Computed values

| formula | space group | method | energy above the convex hull [meV atom⁻¹] | calculated density [g/cm3] |
|---|---|---|---|---|
| Na2PbNpCl8 | P2/m | r²SCAN+U | 42 | 3.61 |
| Rb2KFeF6 | Fm-3m | r²SCAN+U | 0.0 | 3.61 |